Computed values

1. monoclinic Nb2AsP (Pc): GGA-PBEsol mixing enthalpy with respect to I41md NbP and I41md NbAs 17.64 meV per atom
2. monoclinic Mg2ZnCd3O6 (Cm): HSE06 hybrid DFT computed E_gap 1.8 eV
3. monoclinic AgSbBr4 (P2/m), 2D form, 3 ML: PBE+D3(BJ) mean nearest-neighbor separation 2.814 angstrom, thickness d from the bottommost to the topmost atom 16.01 angstrom, average layer-to-layer distance 6.259 angstrom
4. monoclinic K2TlLi3I3Br3 (Cm): GGA-PBE (remark: doubtful: it includes the strain energy of another functional's geometry) mixing enthalpy with respect to R3m TlLiIBr and R3m KLiIBr -1.040 meV per atom
5. CdI2-type GeI2 (P-3m1), sheet, 4 layers: rSCAN reciprocal of the direction-averaged inverse hole effective mass 3.006 m0
6. monoclinic TiIrBr6 (C2): DFT-LDA volume per atom 25 Å³/atom
7. InGaSe2 (P63mc), sheet, 1 layer: DFT-LDA reciprocal of the direction-averaged inverse hole effective mass 3.433 m0
8. triclinic CaFeP2O7 (P-1), Si_{P} center (site 1 of 2), on 1 of 8 sublattice sites: GGA-PBEsol substitution energy E_sub -1.3 eV